Calculated properties

Within rev-vdW-DF2, the band of the wag of SiH2 bonded to Cl and Ge (one mode per cell) at the reacting site after the step SiH3Cl(g) → SiH2Cl* + H* (at neighbouring atoms of two dimers in one row (bare Si and bare Ge)) on clean Si(001)-2×1 (2.4 nm² cell) (remark: the product may have lower forms) is found to have a harmonic wavenumber of 755 cm-1.
An O atom (neighbours Ga at 1.90 Å (which has 5 O), Ga at 1.99 Å (5 O), In at 2.22 Å (6 O), In at 2.37 Å (6 O)) in amorphous 2:3:1 indium-gallium-zinc oxide (melt-quench model no. 2, without defects, 1 eV smearing, energy calibration from the experimental ZnO peak position) was studied in LAK with a full core hole on r²SCAN geometries (remark: such values missed their lab check; a learned potential made the glass), where its onset of the O K-edge absorption (where the cross-section reaches 0.25 Mb) equals 532.57 eV, its centroid of the O K-edge absorption (over 528 to 548 eV) equals 538.67 eV, its peak energy of the O K-edge absorption (1st of 3 peaks) equals 534.1 eV, its peak energy of the O K-edge absorption (2nd of 3 peaks) equals 538.4 eV and its peak energy of the O K-edge absorption (3rd of 3 peaks) equals 543.4 eV.
CH3CH2CH2C(ads) → CH3CH2CHC(ads) + H(ads) on Al/Cu-terminated η2-CuAl(001) in the b < c < a axis setting was studied in harmonic transition-state theory on RPBE//rev-vdW-DF2, where its log10 of the forward rate constant in s⁻¹ (200 °C) equals 2.3, its log10 of the forward rate constant in s⁻¹ (300 °C) equals 4.2, its log10 of the forward rate constant in s⁻¹ (400 °C) equals 5.5 and its log10 of the backward rate constant in s⁻¹ (300 °C, per site at unit coverages) equals 8.4.
Within LAK on r²SCAN geometries, an O atom (bonded to 3 Ga; 3.06 Å from the defect) (the lower in coupling of 2 such) at an O vacancy with one H 3.0 Å away (charge -1; as H on metal; the missing O was bonded to 3 Ga; the metals nearest to the vacant site are Ga at 1.5 Å, Ga at 1.8 Å, Ga at 2.3 Å, Ga at 3.2 Å and Ga at 3.5 Å) in amorphous Ga2O3 (a-Ga2O3) (remark: such values missed their lab check; a learned potential made the glass; metals trap two of the electrons) is found to have a quadrupole coupling C_Q of ¹⁷O of -4.64 MHz.
Cl on O's site in amorphous In-Zn oxide (In:Zn = 5:1) (mean over sites) was studied in r²SCAN (remark: a learned potential made the glass; not checked against measurements; a lower hop is often missed; one hop doesn't show how mobile it is), where its lowest single-hop barrier (charge +1, Cl moves to another place) equals 1.98 eV.
Within LAK ΔSCF on r²SCAN geometries, an O atom (neighbours Zn at 1.95 Å (which has 4 O), In at 2.10 Å (6 O), In at 2.12 Å (6 O), Zn at 2.34 Å (5 O)) in indium zinc oxide (amorphous, 1 In per 1 Zn) (defect-free quenched configuration #5) (remark: not checked against measurements; a learned potential made the glass) is found to have a core-level O 1s binding-energy shift (relative to its element's mean in the defect-free film) of -0.08 eV.
The (Se_P–V_P) defect complex in zinc-blende GaP in F-43m (at the lowest point of the migration energy curve) was studied in HSE (remark: a rival form or path lies close; not checked against measurements), where its lowest principal value of the elastic dipole (positive if it expands the crystal) (charge -2, Fermi level at the valence band top) equals -10.4 eV, its middle principal value of the elastic dipole (positive if it expands the crystal) (charge -2, Fermi level at the valence band top) equals 4.5 eV and its highest principal value of the elastic dipole (positive if it expands the crystal) (charge -2, Fermi level at the valence band top) equals 4.6 eV.
the gas-phase ligand exchange Ti(CH3)CpCl2 + Al(CH3)3 → Ti(CH3)2CpCl + Al(CH3)2Cl was studied in transition-state theory with Eckart tunneling on r²SCAN-D4//ωB97X-D3(BJ) (remark: not checked against measurements; overstated, as the saddle lies below the reactants), where its log10 of the rate constant in cm³ molecule⁻¹ s⁻¹ (100 °C, high-pressure limit) equals -17.2, its log10 of the rate constant in cm³ molecule⁻¹ s⁻¹ (200 °C, high-pressure limit) equals -16.9, its log10 of the rate constant in cm³ molecule⁻¹ s⁻¹ (300 °C, high-pressure limit) equals -16.6 and its log10 of the rate constant in cm³ molecule⁻¹ s⁻¹ (400 °C, high-pressure limit) equals -16.4.
Within r²SCAN+rVV10, perovskite SrTiO3:Ba (4 Ba_Sr per 8 f.u.) (one quasi-random cell, (111) film at -2% biaxial strain, space group Cc, pseudocubic axes a ≤ b ≤ c) (remark: not checked against measurements; functionals disagree on whether it's polar; for one orientation of the dopants; the cell is polar, so this may be a frozen ferroelectric's response; omits the quantum motion that keeps real SrTiO3 non-polar; includes local shifts around the defects) is found to have an ionic polarization from formal charges of 12.7 μC/cm².
Within PBEsol on HSE06 geometries, an O vacancy (charge 0; 5.7 Å into the amorphous ZrO2 from the interface; nearest its centre are Zr at 1.8 Å, Zr at 1.9 Å and Zr at 2.1 Å) in a stack of amorphous ZrO2 on amorphous Al2O3 (remark: atoms' shifts narrowly missed their lab check; one small model of the interface; includes a wider rearrangement of the stack) is found to have an initial-state O 1s binding-energy shift caused by the defect (one atom 2.9 Å from the defect's centre) of 0.10 eV, an initial-state O 1s binding-energy shift caused by the defect (one atom 3.0 Å from the defect's centre) of 0.07 eV, an initial-state O 1s binding-energy shift caused by the defect (one atom 3.1 Å from the defect's centre) of 0.06 eV, an initial-state O 1s binding-energy shift caused by the defect (one atom 3.2 Å from the defect's centre) of 0.06 eV, an initial-state O 1s binding-energy shift caused by the defect (one atom 3.3 Å from the defect's centre) of 0.18 eV and an initial-state O 1s binding-energy shift caused by the defect (one atom 3.4 Å from the defect's centre) of 0.09 eV.
A Se atom (bonded to 3 W at 2.50 Å; 3.5 Å from the defect's centre; 1.4 Å into the monolayer WSe2 from the other interface) at a Se vacancy (charge -1; spin moment 1 μB; 1.6 Å into the monolayer WSe2 from the interface) in a stack of amorphous HfO2 on single-layer WSe2 was studied in PBEsol ΔSCF on HSE06+D3(BJ) geometries (remark: atoms' shifts narrowly missed their lab check; one small model of the interface; the mean of any spin-split line), where its core-level Se 3d binding-energy shift (relative to the mean line inside the monolayer WSe2 without the defect) equals -0.51 eV.
Within r²SCAN, the F_Ir–O_Ir defect pair, with both F and O off-center, in Ir in Fm-3m (108-atom supercell, d(F–O) = 2.56 Å, site separation 2.72 Å, no common host neighbours, F coordinated by 2 Ir, O by 3 Ir) is found to have a shortest O-Ir distance of 2.00 Å and a displacement of O off the lattice site of 1.12 Å.
oxygen vacancy (V_O) in amorphous tin zinc oxide with Sn:Zn = 2:1 (site-averaged, N = 3, O-site neighbors: 3 Sn) was studied in HSE (remark: a learned potential made the glass; not checked against measurements), where its lowest single-hop barrier (charge +2, the vacancy moves) equals 0.45 eV.
The (Mg_Hf–Sc_Hf) defect complex in m-HfO2 (charge 0, spin 1/2, about C1 symmetry, nucleus: Mg with 7 O at 2.00 to 2.44 Å, part of the defect, 2.44 Å from the atom with the most spin) was studied in PBEsol on HSE06 geometries (remark: the sign means little, as η is near 1), where its quadrupole coupling eQVzz/h of ²⁵Mg equals 3.28 MHz.
A Rh_Fe center in ferrite (Fe) was studied in RPBE (remark: this method missed its lab check), where its relaxation volume equals 6.6 Å³, its slope of the formation energy with tensile biaxial strain in the (110) plane equals -81 meV/% and its slope of the formation energy with tensile strain under uniaxial stress along [100] equals -22 meV/%.
Within HSE06 ΔSCF on r²SCAN+rVV10 geometries, a C atom (bonded to 3 H and N; one of 8 alike) of intact adsorbed Ti(NMe2)4 on pristine GaAs (110) facet (adsorption density 0.74 nm⁻²) (remark: not checked against measurements) is found to have a core-level C 1s binding-energy shift (relative to C bonded to 3 H and N in gaseous Ti(NMe2)4, a mean over 8 such atoms) of 0.35 eV.
Within PBE0-D3(BJ)//ωB97X-D3(BJ), the homogeneous gas-phase protolytic reaction between SiH2I2 and (CH3)2NNH2 producing SiH2INHN(CH3)2 and HI (remark: the same calculation in ωB97M-V missed its lab check on activation energies; the saddle lies below the separated products) is found to have an activation enthalpy at 298 K (from separated reactants, singlet path) of 0.6 kJ/mol.
splitting of chemisorbed Co(NO) into a cobalt adatom and adsorbed NO on CoSi2(110) with a mixed cobalt/silicon termination was studied in optB88-vdW//rev-vdW-DF2 (remark: this method puts whole depositions too far uphill), where its reaction energy (each species adsorbed separately) equals -0.41 eV.
Within transition-state theory on r²SCAN+rVV10, a single W adatom on Cu(110) under 3% of biaxial tension (remark: not checked against measurements; the adatom is metastable, as it's lower once it enters or rearranges the surface; functionals disagree on its spin; the prefactor is assumed, and may be tenfold off) is found to have a rate per path of exchange with a surface atom (25 °C) of 1.6e+10 s⁻¹ and a rate per path of exchange with a surface atom (100 °C) of 4.3e+10 s⁻¹.
the MoCl4* → MoCl3* + Cl* step on Si-terminated t-MoSi2(112) at a CH3 precoverage of 6.5 nm⁻² (simulation cell of 1.24 nm² in the surface plane) was studied in harmonic transition-state theory on rev-vdW-DF2 (remark: this method missed its lab check on clean surfaces' barriers; the surface itself rearranges; the layer rearranges into a higher form than its reference, and a lower one may exist; the layer has a lower arrangement that the search missed; may include a further rebuilding of the surface; may be too fast, as any rise to the separated fragments isn't counted), where its log10 of the forward rate constant in s⁻¹ (200 °C) equals 9.1, its log10 of the forward rate constant in s⁻¹ (300 °C) equals 9.7 and its log10 of the forward rate constant in s⁻¹ (400 °C) equals 10.2.
a substrate-free Hf0.5Zr0.5O2 film with a thickness of 6 cation layers, cut parallel to the (111) plane of the polar Pca21 crystal (polar axis c, Hf and Zr in alternate planes, with 1 × (OH⁻ added on the positive face and H⁺ added on the negative face), doped with 1 Ge for Hf per 45 Å² cell, dopants in the outermost cation layer at the polarization's positive face) was studied in r²SCAN+rVV10 (remark: not checked against measurements; sensitive to the arrangement of H; the k-mesh can miss a band edge), where its ionisation energy (polarization's positive face) equals 7.77 eV, its ionisation energy (polarization's negative face) equals 5.99 eV, its electron affinity (polarization's positive face) equals 3.66 eV, its electron affinity (polarization's negative face) equals 1.89 eV and its calculated band gap (counting any surface states) equals 4.10 eV.
A hydroxyl's O at interstitial H (charge +1) in amorphous InGaZnO4 was studied in r²SCAN with a full core hole (remark: such values missed their lab check; a learned potential made the glass; some sites aren't minima in HSE06; some sites include a lasting rearrangement of the glass), where its onset of the O K-edge absorption (where the cross-section reaches 0.25 Mb, with 1 eV broadening, calibrated to ZnO's measured peak, mean over the 12 sites where it's bonded to 1 In and 2 Zn) equals 533.68 eV, its centroid of the O K-edge absorption (over 528 to 548 eV, with 1 eV broadening, calibrated to ZnO's measured peak, mean over 66 sites) equals 539.43 eV, its centroid of the O K-edge absorption (over 528 to 548 eV, with 1 eV broadening, calibrated to ZnO's measured peak, lowest of 66 sites) equals 538.96 eV, its centroid of the O K-edge absorption (over 528 to 548 eV, with 1 eV broadening, calibrated to ZnO's measured peak, highest of 66 sites) equals 540.09 eV and its scatter (1σ) of the centroid of the O K-edge absorption (over 66 sites) equals 0.24 eV.
gaseous Fe(dmbd)(CO)3 (name: tricarbonyl(2,3-dimethylbutadiene)iron) was studied in binary-encounter-Bethe (BEB) theory on Hartree-Fock orbitals with an ωB97M-V threshold (remark: not checked against measurements; its ionization threshold is unsure), where its total electron-impact ionization cross section at 50 eV equals 21.2 Å², its total electron-impact ionization cross section at 70 eV equals 23.6 Å², its total electron-impact ionization cross section at 100 eV equals 23.9 Å², its total electron-impact ionization cross section at 200 eV equals 20.2 Å², its total electron-impact ionization cross section at 500 eV equals 12.5 Å² and its total electron-impact ionization cross section at 1000 eV equals 7.79 Å².
A Zr_Al center in 2H-AlN (charge 0, spin 1/2, about Cs symmetry, nucleus: N with 3 Al at 1.87 Å and 1 Zr at 2.22 Å, 2.22 Å from the atom with the most spin) was studied in r²SCAN on HSE06 geometries (remark: in a test radical the isotropic part was over 25% off the all-electron value), where its isotropic ¹⁴N hyperfine coupling a equals -0.46 MHz and its axial ¹⁴N hyperfine coupling b (A∥ = a + 2b) equals 1.52 MHz.